DFT results

* tetragonal Ta2AgNaN4 in I-4: WC (remark: doubtful: it includes the strain energy of another functional's geometry) ΔH_mix relative to NaTaN2 (I-42d) and AgTaN2 (I-42d) 2.467 meV atom⁻¹